DFT results

We ran r2SCAN on NaCu2Te2 (P-3m1, No. 164) and found that its volume is 23.6 Å³ per atom.